compound & symmetry & system & method & remark & result \\
\hline
hexagonal aluminium nitride & P6$_3$mc, No. 186 & interstitial Be at the threading mixed (a+c) dislocation, Burgers vector b = 1/3⟨11-23⟩, ξ ∥ [0001], glide plane (1-100), most stable core structure found, defect spacing of 10.0 Å along the dislocation line & r2SCAN & this method missed its lab check in Si; the core shifts or is rebuilt, so it depends on the defects' spacing; may not be converged with the cell's size & binding energy to the dislocation (positive if they attract, Fermi level at mid-gap, charge 0 at the core and +2 in the bulk) 4.59 eV; binding energy to the dislocation (positive if they attract, charge +2) 3.54 eV; binding energy to the dislocation (positive if they attract, charge +1) 4.23 eV; binding energy to the dislocation (positive if they attract, charge 0) 6.56 eV \\
cubic gallium(III) arsenide & F-43m, No. 216 & Te_As at the As core of the vacancy-type Frank partial dislocation, b = 1/3⟨111⟩, ξ = ⟨110⟩, SF plane (111), best core geometry from the search, supercell length 16.0 Å per defect along the line & HSE06 on r2SCAN geometries & the same calculation in r2SCAN missed its lab check in Si; includes the potential of a charged line, which depends on the cell & binding energy to the dislocation (positive if they attract, Fermi level 0.26 eV above the valence band) 0.64 eV; binding energy to the dislocation (positive if they attract, Fermi level 1.22 eV above the valence band) 1.44 eV \\
cubic indium(III) phosphide & F-43m, No. 216 & P-core undissociated 60° dislocation with Mn on the In site,, Burgers vector 1/2⟨110⟩, line along ⟨110⟩, glide plane (111), core structure: glide set, with a 5/7 ring and a single period, one defect per 16.7 Å of line & HSE06 on r2SCAN geometries & the same calculation in r2SCAN missed its lab check in Si; the core shifts or is rebuilt, so it depends on the defects' spacing; includes the potential of a charged line, which depends on the cell & binding energy to the dislocation (positive if they attract, Fermi level 0.81 eV above the valence band) 0.41 eV; binding energy to the dislocation (positive if they attract, Fermi level 1.2 eV above the valence band) 0.13 eV \\
cubic elemental silicon & Fd-3m, No. 227 & sulfur replacing silicon at the Shockley partial of 90° character, Burgers vector 1/6⟨112⟩, line along ⟨110⟩, glide plane (111), core structure: glide set, with the single-period reconstruction, one defect per 15.4 Å of line & r2SCAN & this method missed its lab check; the clean core has a lower form, which was corrected for & binding energy to the dislocation (positive if they attract, Fermi level at mid-gap, charge 0 at the core and +1 in the bulk) 1.47 eV; binding energy to the dislocation (positive if they attract, charge +1) 1.26 eV; binding energy to the dislocation (positive if they attract, charge 0) 1.66 eV \\